[DFT (PBEsol)] Au₂Ga₂Pd₃ (C2/m, monoclinic): D(E) averaged from about 0.2 eV below to about 0.2 eV above EF = 0.347 states/eV per atom
[r2SCAN meta-GGA] CrHgO2 (R-3m), on the lattice of CrZnO2: net magnetization = 0.6 μ_B/atom